formula	symmetry	system	theory	remark	result
Ba<sub>3</sub>SrIn<sub>2</sub>Ga<sub>2</sub>O<sub>10</sub>	P1, No. 1	-	DFT-HSE06	doubtful: it includes the strain energy of another functional's geometry	mixing energy relative to Ba<sub>2</sub>InGaO<sub>5</sub> and Sr<sub>2</sub>InGaO<sub>5</sub> in the Ima2 structure 3.112 meV/atom
RbHg<sub>2</sub>AlTe<sub>4</sub>	I222, No. 23	-	DFT-HSE06	-	calculated energy gap 1.96 eV
(001)-oriented TaPt<sub>2</sub> surface	I4/mmm, No. 139	slab thickness = 16.8 Å	DFT-HSE06	-	DOS within ~0.2 eV of E<sub>F</sub> 0.342 states/eV per atom
HfTaGe	P4/nmm	(001) surface, 22.2 Å film	DFT-r2SCAN	-	γ<sub>surf</sub> 2.24 J/m^2
WMo2S4Te2	Cm	sheet, 1 layer	HSE06+D3	-	cleaving energy 0.36 J/m^2
K<sub>2</sub>InGaTe<sub>4</sub>	I-4, No. 82	-	SCAN	-	calculated energy gap 1.65 eV
(110)-oriented MgCd<sub>2</sub>Te<sub>3</sub> surface	Cmc2<sub>1</sub>, No. 36	slab thickness = 13.5 Å	DFT-HSE06	-	calculated minimum vertical band gap 2.536 eV
Sc<sub>4</sub>RhPd<sub>2</sub>Ga	R-3m, No. 166	-	HSEsol	-	DOS within ~0.4 eV of E<sub>F</sub> 0.423 states/eV per atom
HfNbTi<sub>2</sub>O<sub>8</sub>	Pmm2, No. 25	F<sub>O</sub> (site 8 of 8), substituted fraction x = 1/16	SevenNet-l3i5 (machine-learned potential)	-	substitution energy E<sub>sub</sub> -0.14 eV
(100)-oriented Sr<sub>2</sub>MnO<sub>3</sub>F surface	P4/nmm, No. 129	slab thickness = 9.5 Å	DFT-PBEsol	not the ground state	DOS within ~0.2 eV of E<sub>F</sub> 0.088 states/eV per atom; spin polarization ratio near the Fermi energy 99.99 %; largest single-site spin moment (m<sub>max</sub>) 3.269 μ_B
Ta2CrS5Se	Cm	P substituting for Se, 1 in 4	HSE06+D3(BJ)	doubtful: the cell isn't fully relaxed	DOS within ~0.4 eV of E<sub>F</sub> 0.157 states/eV per atom; spin polarization ratio near the Fermi energy -97.14 %; M<sub>tot</sub> per cell 9 μ_B; largest single-site spin moment (m<sub>max</sub>) 2.748 μ_B
(11-20)-oriented Co<sub>4</sub>NiCu<sub>2</sub> surface	R3m, No. 160	slab thickness = 4.9 Å	r2SCAN+rVV10	-	workfunction 4.53 eV